Calculated properties

1. SnS (space group P4/nmm), (001) surface, 11.8 Å film: PBEsol ionization energy 4.37 eV [lab value: SnS (Pnma): ionisation energy 4.71 eV (single crystal, 300 K, XPS)]
2. ScHfZr2N (space group P2/m), Ti_Zr, 1/12 substitution: r2SCAN energy of substitution 0.28 eV
3. Lu4Te3SO3 (space group C2): HSE06 (remark: doubtful: it includes the strain energy of another functional's geometry) mixing enthalpy with respect to C2/m Lu4Te3S4 and C2/m Lu4Te3O4 54.91 meV atom⁻¹
4. alpha-NbPd3, Sn_Pd (site 1 of 2), 1/27 substitution: HSE06 near-Fermi-level density of states (DOS, window half-width ≈ 0.4 eV) 0.372 states/eV per atom